## C<sub>4</sub>H<sub>6</sub>Se<sub>2</sub> (Fdd2, No. 43)
r²SCAN+D3(BJ) results
theoretical density: 2.171 g cm⁻³
nearest-neighbor distance averaged over all atoms: 1.236 angstrom
a: 6.976 angstrom
lattice constant b: 35.12 angstrom
unit-cell parameter c: 5.297 angstrom
average first-shell bond length around the Se site: 1.470 angstrom

## ordered Mg<sub>0.5</sub>Cd<sub>0.5</sub>CoTe<sub>2</sub> (I-4m2, No. 119)
r2SCAN meta-GGA results
theoretical density: 6.779 g cm⁻³
nearest-neighbor distance averaged over all atoms: 2.673 angstrom
a: 5.724 angstrom
unit-cell parameter c: 11.44 angstrom
average Co-site bond length (6 nearest neighbors): 2.784 angstrom

## Ga<sub>5</sub>Ru<sub>6</sub>P (Immm, No. 71)
r2SCAN meta-GGA results
theoretical density: 10.29 g cm⁻³
nearest-neighbor distance averaged over all atoms: 2.523 angstrom
a: 4.194 angstrom
lattice constant b: 5.998 angstrom
unit-cell parameter c: 12.65 angstrom
average Ga-site bond length (14 nearest neighbors): 2.761 angstrom

## ZrNbO4 (R-3m)
r2SCAN meta-GGA results
theoretical density: 6.456 g cm⁻³
a: 3.565 angstrom
average Nb-site bond length (8 nearest neighbors): 2.162 angstrom

## Hg<sub>5</sub>SnSeTe<sub>5</sub> (Pm, No. 6)
r2SCAN meta-GGA results
theoretical density: 8.744 g cm⁻³
nearest-neighbor distance averaged over all atoms: 2.827 angstrom
a: 7.534 angstrom
lattice constant b: 4.311 angstrom
unit-cell parameter c: 10.76 angstrom
lattice parameter β (conventional cell): 91.84 °

## InCuMg<sub>5</sub> (P4/mmm, No. 123)
r2SCAN meta-GGA results
theoretical density: 3.415 g cm⁻³
nearest-neighbor distance averaged over all atoms: 2.805 angstrom
a: 4.508 angstrom
unit-cell parameter c: 7.174 angstrom
average Cu-site bond length (8 nearest neighbors): 2.688 angstrom

## Fe<sub>2</sub>Ta (Fd-3m, No. 227)
r2SCAN meta-GGA results
theoretical density: 12.07 g cm⁻³
nearest-neighbor distance averaged over all atoms: 2.563 angstrom
a: 6.854 angstrom
average Fe-site bond length (6 nearest neighbors): 2.423 angstrom

## Hf3Ta3Si4 (Amm2)
r2SCAN meta-GGA results
theoretical density: 11.87 g cm⁻³
nearest-neighbor distance averaged over all atoms: 2.550 angstrom
a: 3.641 angstrom
lattice constant b: 9.592 angstrom
unit-cell parameter c: 9.539 angstrom
average Hf-site bond length (6 nearest neighbors): 2.718 angstrom